First-principles data

At the DFT-r2SCAN level, Ti(Ga)–C(O) in beta-Ga2O3 (C2/m) (charge +1, on the O site with 3 Ga at 1.84 to 1.94 Å and the Ga site with 6 O at 1.94 to 2.07 Å) shows a Bader charge on a single Ga atom at 3.2 Å from the defect centre of 2.00 e, a Bader charge on a single O atom at 3.7 Å from the defect centre of -1.30 e, a Bader charge on a single O atom at 3.8 Å from the defect centre of -1.30 e, a Bader charge on a single Ga atom at 4.0 Å from the defect centre of 1.98 e, a Bader charge on a single O atom at 4.5 Å from the defect centre of -1.29 e and a Bader charge on a single O atom at 4.6 Å from the defect centre of -1.29 e.
According to DFT-r2SCAN, V(P)–N(P) in 3C-GaP (charge +1) has a Bader charge on a single Ga atom at 1.5 Å from the defect centre of 0.94 e, a Ga Bader charge averaged over 2 atoms located 2.8 Å from the center of the defect of 0.96 e, a Bader charge on a single Ga atom at 2.9 Å from the defect centre of 0.51 e, a Bader charge on a single P atom at 3.1 Å from the defect centre of -0.79 e, a P Bader charge averaged over 2 atoms located 3.2 Å from the center of the defect of -0.79 e and a Bader charge on a single Ga atom at 3.3 Å from the defect centre of 0.69 e.